Calculated properties

- Si(100)-p(2×2) (clean, buckled dimers), surface Si atom (bonded to 3 Si, and to C of the adsorbate; 0.2 Å below the adsorbate-free surface's top heavy atom; one of 2 alike) beside reacted InMe3 (split into CH3In (on Si) and 2 × CH3 (on Si)), 0.85 nm⁻² coverage: PBEsol ΔSCF on r2SCAN+rVV10 geometries (remark: its lab check passed, but had no case like this; other products may be lower) core-level Si 2p3/2 binding energy (from the vacuum level of the adsorbate-free surface, calibrated to one measured line) 104.48 eV, core-level Si 2p3/2 binding-energy shift (relative to the substrate's own line) 0.14 eV